Simulation summary

[PBEsol ΔSCF on HSE06 geometries] a-HfO2 on a-In2O3, In atom (bonded to 6 O at 2.16 to 2.36 Å; 7.0 Å into the amorphous In2O3 from the interface) in a stack (remark: atoms' shifts narrowly missed their lab check; one small model of the interface): In 3d core-level shift with respect to the mean binding energy in the a-In2O3 interior = 0.19 eV, initial-state In 3d CLS (vs. a-In2O3 interior average) = 0.20 eV, final-state contribution to the In 3d core-level shift relative to the mean line inside the amorphous In2O3 = -0.01 eV